DFT results

Task: estimate the LDA result for VSn2 (P6422, #181).
Answer: net magnetic moment μ 0.1 μB/atom

Task: estimate the r²SCAN+rVV10 result for PtSnNb2S8 (Pm).
Answer: cell parameter a 8.340 Å, unit-cell parameter b 3.499 Å, lattice parameter c 8.433 Å, mass per unit volume 5.115 g/cc, mean NN distance 2.441 Å and lattice angle β of the conventional cell 94.06 deg

Q: What does PBEsol give for Sr2HfSnO6 (100) (I4/m, #87) (5.7-Å-thick slab)?
A: The EA is 2.5 eV.

Task: estimate the PBEsol+DMFT result for neutral antisite Mn on the Cu sublattice (MnCu) (4-fold site) in MnCu2O5 (C2/m, #12) (32-atom host supercell).
Answer: largest long-lived d-shell local moment in the paramagnetic state 2.931 μB and maximum equal-time d-shell moment 3.130 μB

Q: What does PBEsol give for half-Heusler TmPtSb?
A: The calculated energy gap is 0.0 eV.

Q: What does LDA give for a Mg-on-In substitution (MgIn) (next to 2 As and 2 P) in In5GaP4As2 (P-4m2, #115) (site fraction 1/10) (remark: doubtful: it includes the strain energy of another functional's geometry)?
A: The substitutional energy is 0.0 eV.

Q: What does PET-MAD-S 1.6+D3(BJ) (machine-learned potential) give for a nanosheet of CaPS3 (R-3, #148) (1 ML)?
A: The formation energy per atom is -1.2 eV per atom.

Task: estimate the PBEsol result for a Ga-on-Zn substitution (GaZn) (site 4 of 5) in MgZn5S4Se2 (Cm, #8) (site fraction 1/10).
Answer: substitutional energy 1.4 eV

Task: estimate the TASK result for a nanosheet of AuAlClBr3 (P1, #1) (2 layers thick) (remark: doubtful).
Answer: EA 3.4 eV

Q: What does r2SCAN give for a Mn-on-Ti substitution (MnTi) in Ti2Mo3Si3 (C2/c, #15) (site fraction 1/8)?
A: The cell parameter a is 10.87 Å, the unit-cell parameter b is 9.661 Å, the lattice parameter c is 4.931 Å, the average distance from the dopant site to its 15 nearest neighbors is 2.879 Å and the change in cell volume per atom is -0.562 %.

Task: estimate the PBEsol result for a Lu-on-Gd substitution (LuGd) in RbGd2CuS4 (Cmcm, #63) (25% Lu doping).
Answer: total spin magnetic moment of the cell 21 μB and maximum local spin moment 6.900 μB

Task: estimate the PBEsol result for Cu substituting for Ga (site 2 of 3) in Ga7Te10 (R32) (1 in 14).
Answer: substitutional energy 0.5 eV

Task: estimate the r2SCAN result for neutral antisite Ti on the W sublattice (TiW) (next to 4 Ta, 3 Ti and 1 W) in TiTaW2 (P-3m1, #164) (36-atom host supercell).
Answer: electronic DOS in a window of about ±0.4 eV centered on the Fermi energy 1.012 states/eV per atom

Q: What does LDA give for the (10-10) surface of PdNiIn3 (P-3m1) (15.4 Å film) (remark: doubtful: it includes the strain energy of another functional's geometry)?
A: The surface energy is 1.6 J m⁻².

Task: estimate the v2-sregTM result for HfRh6Al5 (C2/m, #12).
Answer: electronic DOS in a window of about ±0.4 eV centered on the Fermi energy 0.403 states/eV per atom

Task: estimate the r2SCAN result for a (010)-oriented slab of Ca3PdCu (film thickness ~8 Å, plane indexed on the ordered lattice, Sr replacing the outermost Ca atoms).
Answer: work function 2.7 eV

Task: estimate the PBEsol result for In2Ga4As3Sb3 (P31m, #157).
Answer: polycrystalline shear modulus in the Voigt-Reuss-Hill approximation 29.64 GPa, E_Hill 75.42 GPa, elastic stiffness coefficient c11 98.71 GPa, elastic stiffness coefficient c12 38.82 GPa, elastic stiffness coefficient c13 26.23 GPa and elastic stiffness coefficient c33 116.4 GPa

Task: estimate the PBEsol result for an Al-on-Ge substitution (AlGe) (next to 2 Ge, 7 Si, 3 Ti and 2 Zr) in ZrTi3Ge3Si5 (P2, #3) (site fraction 1/9).
Answer: electronic DOS in a window of about ±0.4 eV centered on the Fermi energy 0.397 states/eV per atom

Q: What does HSE12s+SOC give for Cu2HfS3 (100) (P21/m, #11) (18.1-Å-thick slab)?
A: The ionisation energy is 5.7 eV.

Q: What does r2SCAN give for YAgS2 (C2)?
A: The hole eff. mass (directional harmonic avg.) is 0.637 m_0.

Q: What does PBEsol give for BeCd4SSe4 (11-20) (R3m, #160) (8.2-Å-thick slab)?
A: The EA is 4.2 eV.

Task: estimate the HSE06+D3(BJ) result for a P-on-Se substitution (PSe) (site 1 of 6) in TaWSSe3 (Cm, #8) (site fraction 1/12) (remark: doubtful: it includes the strain energy of another functional's geometry).
Answer: substitutional energy 1.7 eV

Task: estimate the HSE06 result for Ni5Pd3B4 (Cm) (remark: doubtful: it includes the strain energy of another functional's geometry).
Answer: formation energy per atom -0.2 eV per atom

Task: estimate the LDA+SOC result for TaSe2 (R-3m).
Answer: electronic DOS in a window of about ±0.2 eV centered on the Fermi energy 0.578 states/eV per atom and avg. Fermi velocity v_F 4.685 10⁵ m/s